* an adatom of Mo on free-standing monolayer MoS2 (2H) under 2% biaxial compression: r2SCAN+rVV10 (remark: the same atoms are lower as another defect; not checked against measurements) binding energy of the free neutral atom to the sheet (positive if bound) 1.08 eV
* interstitial W inside the layer in free-standing monolayer WS2 (2H) under 4% biaxial tension: rev-vdW-DF2 (remark: not checked against measurements) binding energy of the free neutral atom to the sheet (positive if bound) 4.59 eV
* an adatom of C on free-standing monolayer 2H-WSe2: r2SCAN+rVV10 (remark: the same atoms are lower as another defect; not checked against measurements) binding energy of the free neutral atom to the sheet (positive if bound) 1.57 eV
* substrate-free 1L 2H-MoSe2 with one Al adatom: rev-vdW-DF2 (remark: depends on the cell's size; not checked against measurements) binding energy of the free neutral atom to the sheet (positive if bound) 1.39 eV
* Pt adsorbed on free-standing monolayer 1T-HfS2: r2SCAN+rVV10 (remark: not checked against measurements) binding energy of the free neutral atom to the sheet (positive if bound) 4.63 eV
* Sn adatom on free-standing monolayer SnO: rev-vdW-DF2 (remark: not checked against measurements) binding energy of the free neutral atom to the sheet (positive if bound) 1.40 eV
* an adatom of In on free-standing monolayer 1T-SnS2: HSE06 (remark: depends on the cell's size; not checked against measurements) binding energy of the free neutral atom to the sheet (positive if bound) 1.95 eV
* Al adsorbed on free-standing monolayer 1T-PtS2: r2SCAN+rVV10 (remark: the same atoms are lower as another defect; not checked against measurements) binding energy of the free neutral atom to the sheet (positive if bound) 2.47 eV
* Cl adatom on free-standing monolayer GaSe: rev-vdW-DF2 (remark: not checked against measurements) binding energy of the free neutral atom to the sheet (positive if bound) 1.27 eV
* Ti adatom adsorbed above the outer Se atomic plane of free-standing monolayer Janus 2H-WSSe: r2SCAN+rVV10 (remark: the same atoms are lower as another defect; not checked against measurements) binding energy of the free neutral atom to the sheet (positive if bound) 1.47 eV
* adsorbed Au atom on an isolated single layer of 2D antimony in the buckled honeycomb phase: HSE06 (remark: depends on the cell's size; not checked against measurements) binding energy of the free neutral atom to the sheet (positive if bound) 1.52 eV
* Pt adatom on freestanding monolayer buckled arsenene: HSE06 (remark: the same atoms are lower as another defect; depends on the cell's size; not checked against measurements) binding energy of the free neutral atom to the sheet (positive if bound) 3.33 eV
* O adsorbed on free-standing monolayer 1T-SnSe2: rev-vdW-DF2 (remark: the same atoms are lower as another defect; not checked against measurements) binding energy of the free neutral atom to the sheet (positive if bound) 3.95 eV
* substrate-free 1L 2H-WTe2 with one Te adatom: r2SCAN+rVV10 (remark: not checked against measurements) binding energy of the free neutral atom to the sheet (positive if bound) 1.32 eV
* an adatom of H on free-standing monolayer SnSe (puckered): r2SCAN+rVV10 (remark: not checked against measurements) binding energy of the free neutral atom to the sheet (positive if bound) 1.17 eV
* an adatom of Ti on free-standing monolayer PdS2 (pentagonal): rev-vdW-DF2 (remark: not checked against measurements) binding energy of the free neutral atom to the sheet (positive if bound) 6.58 eV